Crystal, Functional, Remark, "Radius of the largest interstitial hole, to the nearest nucleus [Å]"
the (10-13)[1-210] symmetric tilt grain boundary in AlB2-type TiB2, r²SCAN, -, 1.94
the Σ5 (210)[001] symmetric tilt grain boundary in bcc Ta, r²SCAN, may depend on the cell's size, 2.14
the Σ9 (771)/(-5-57)[1-10] asymmetric tilt grain boundary in fcc Al, r²SCAN, -, 2.19
the (101)[010] symmetric tilt grain boundary in C11b MoSi2, r²SCAN, -, 2.15